[hybrid DFT (HSE06)] IrIn2 in Fddd, no. 70, -0.75% uniaxial deformation along [100]: calculated bandgap energy = 0.00 eV
[DFT (r2SCAN)] Rb2MnBr4 in Fmmm, no. 69, +1% uniaxial deformation along [001]: magnetic moment = 0.00 μB/atom
[DFT (r2SCAN)] CrZn in Pm-3m: volume = 14.6 Å³/atom
[PET-OMat-S (machine-learned potential)] CuCo2Ni in I-4m2, no. 119: G_Hill = 78.29 GPa, Young's modulus (Voigt–Reuss–Hill average) = 205.7 GPa, elastic stiffness coefficient c11 = 242.4 GPa, elastic stiffness coefficient c12 = 145.8 GPa, elastic stiffness coefficient c13 = 160.8 GPa, elastic stiffness coefficient c33 = 238.4 GPa